Calculations on a sheet of W2S3Se [P21/m] (1 layer) with HSE06@PBE (remark: doubtful) yield a VBM depth below vacuum of 5.92 eV.

Calculations on the (11-20) surface of KIrS2 [P-3m1] (14.7 Å film) with r2SCAN meta-GGA yield a specific surface energy of 0.91 J/m^2.

With HSE06 hybrid DFT, we obtain for $\mathrm{Cl_{S}}$ in Fe$_{3}$O$_{3}$S$_{2}$Sr$_{2}$ [Pbam] (on 1 of 8 sublattice sites) a substitutional energy of 0.83 eV.

Calculations on the (10-10) surface of MAX-phase CGaTi$_{2}$ (7.9 Å thick film) with SevenNet-l3i5 (machine-learned potential) yield a specific surface energy of 2.09 J/m^2.

Calculations on a neutral W vacancy (8-fold site) in TaW2Mo4 [I4mm] (35-atom cell) with rev-vdW-DF2 yield a D(E) averaged from about 0.4 eV below to about 0.4 eV above E$_{F}$ of 0.601 states/eV per atom.

Calculations on $\mathrm{Bi_{Te}}^{×}$ in Bi$_{2}$GeTeY$_{4}$ [P2/m] (supercell of 32 atoms) with HSE06 hybrid DFT yield a D(E) averaged from about 0.4 eV below to about 0.4 eV above E$_{F}$ of 0.160 states/eV per atom.

With HISS, we obtain for the (111) surface of In$_{3}$Sn [Pm-3m] (13.6 Å thick film) a work function φ of 4.03 eV.

Calculations on S substituting for N (site 1 of 2) in IrN2 [P21/c] (1 in 32) with HSE06 hybrid DFT (remark: doubtful: it includes the strain energy of another functional's geometry) yield a substitutional energy of 0.77 eV.